Calculated properties

Task: estimate the r²SCAN result for Mn4Co8ZnIn3 (No. 221) ((110) in-plane biaxial strain of -0.5%) (remark: doubtful).
Answer: energy relative to the unstrained cell 0.468 meV/atom and mean in-plane stress, positive in tension -1.367 GPa

Q: What does PET-MAD-S 1.6 (machine-learned potential) give for Zr3Ge4 (No. 63) (+2% (100) biaxial strain, out-of-plane dimension fixed)?
A: The energy relative to the unstrained cell is 12.22 meV/atom and the mean in-plane stress, positive in tension is 4.948 GPa.

Task: estimate the PET-OMat-S (machine-learned potential) result for SrTiV2O8 (P-3m1) (+3.6% biaxial strain in the (11-20) plane, other dimensions held).
Answer: energy relative to the unstrained cell 17.95 meV/atom and mean in-plane stress, positive in tension 4.855 GPa

Q: What does MACE-MPA-0 (machine-learned potential) give for Mn2FePtPd2 (No. 99) (uniaxially strained by -1.5% along [110]) (remark: not the ground state)?
A: The energy relative to the unstrained cell is 1.274 meV/atom and the uniaxial stress, positive in tension is -1.829 GPa.

Q: What does rev-vdW-DF2 give for InAlSb2 (R3m) (+2% biaxial strain in the (0001) plane)?
A: The energy relative to the unstrained cell is 7.229 meV/atom and the mean in-plane stress, positive in tension is 1.675 GPa.

Task: estimate the rev-vdW-DF2 result for SiBi4Te7 (No. 164) ((0001) in-plane biaxial strain of +1.5%).
Answer: energy relative to the unstrained cell 2.884 meV/atom and mean in-plane stress, positive in tension 0.924 GPa

Q: What does PET-MAD-S 1.6 (machine-learned potential) give for NaNbWO6 (No. 113) ((001) in-plane biaxial strain of +1%)?
A: The energy relative to the unstrained cell is 2.004 meV/atom and the mean in-plane stress, positive in tension is 2.570 GPa.

Q: What does MACE-MPA-0 (machine-learned potential) give for Sn3GeTe4 (No. 13) (under uniaxial strain of +3% in the [001] direction, other dimensions fixed)?
A: The energy relative to the unstrained cell is 5.441 meV/atom and the uniaxial stress, positive in tension is 1.802 GPa.

Task: estimate the GGA-PBEsol result for Ge3Sn2SeTe4 (No. 44) ((001) in-plane biaxial strain of +1%).
Answer: energy relative to the unstrained cell 1.697 meV/atom and mean in-plane stress, positive in tension 1.064 GPa

Q: What does rev-vdW-DF2 give for Cd2Hg2STe3 (No. 156) ((0001) in-plane biaxial strain of -1%)?
A: The energy relative to the unstrained cell is 1.433 meV/atom and the mean in-plane stress, positive in tension is -0.680 GPa.

Task: estimate the MACE-MPA-0 (machine-learned potential) result for Zr3TiCo4Ge4 (Pm) (+1.6% uniaxial strain along [100]).
Answer: energy relative to the unstrained cell 2.084 meV/atom and uniaxial stress, positive in tension 2.706 GPa

Task: estimate the LDA result for Sb4S3 (No. 166) ((0001) in-plane biaxial strain of +2%).
Answer: energy relative to the unstrained cell 5.965 meV/atom and mean in-plane stress, positive in tension 1.889 GPa

Task: estimate the MACE-MPA-0 (machine-learned potential) result for PtI2Br (No. 15) ((001) in-plane biaxial strain of -1%).
Answer: energy relative to the unstrained cell 0.249 meV/atom and mean in-plane stress, positive in tension -0.115 GPa

Task: estimate the CHGNet 0.3.0 (machine-learned potential) result for HMnOI (No. 26) (-3% (010) biaxial strain, out-of-plane dimension fixed).
Answer: energy relative to the unstrained cell 5.938 meV/atom and mean in-plane stress, positive in tension -1.803 GPa

Task: estimate the GGA-PBEsol result for rock-salt SnTe (Fm-3m) (-0.8% uniaxial strain along [001]).
Answer: energy relative to the unstrained cell 0.860 meV/atom and uniaxial stress, positive in tension -1.115 GPa

Q: What does LDA give for HfSn4S4Se6 (No. 156) ((0001) in-plane biaxial strain of -1%)?
A: The energy relative to the unstrained cell is 2.258 meV/atom and the mean in-plane stress, positive in tension is -1.451 GPa.

Task: estimate the r²SCAN result for NaBa4Ta3O12 (No. 229) (+4.5% [110]/[001] shear strain).
Answer: energy relative to the unstrained cell 7.562 meV/atom and shear stress 3.795 GPa

Task: estimate the r2SCAN+D3(BJ) result for HfTi2Te6 (No. 162) ((0001) in-plane biaxial strain of +2.4%).
Answer: energy relative to the unstrained cell 9.648 meV/atom and mean in-plane stress, positive in tension 2.263 GPa

Q: What does GGA-PBEsol give for a 2D sheet of ScAlCl6 (+1.5% in-plane biaxial strain)?
A: The energy relative to the unstrained cell is 2.134 meV/atom and the mean in-plane stress, positive in tension is 0.575 N/m.

Task: estimate the r2SCAN+D3(BJ) result for Hf4TiS5Se5 (No. 156) ((0001) in-plane biaxial strain of +2%).
Answer: energy relative to the unstrained cell 8.963 meV/atom and mean in-plane stress, positive in tension 3.000 GPa

Task: estimate the PET-OMat-S (machine-learned potential) result for Ag8In3Sn (R3m) (+3% uniaxial strain along [0001]).
Answer: energy relative to the unstrained cell 4.180 meV/atom and uniaxial stress, positive in tension 2.093 GPa

Task: estimate the rigid-ion Morse (force field) result for Sr3Ge2O7 (I4/mmm) (+3% uniaxial strain along [110]).
Answer: energy relative to the unstrained cell 7.714 meV/atom and uniaxial stress, positive in tension 6.484 GPa

Task: estimate the GGA-PBEsol result for Ir7RhNi2 (No. 156) (under uniaxial strain of +3% in the [0001] direction, other dimensions fixed).
Answer: energy relative to the unstrained cell 19.03 meV/atom and uniaxial stress, positive in tension 14.43 GPa

Q: What does r²SCAN give for BaRh3Zn2 (No. 191) ((0001) in-plane biaxial strain of -1.2%)?
A: The energy relative to the unstrained cell is 3.339 meV/atom and the mean in-plane stress, positive in tension is -2.474 GPa.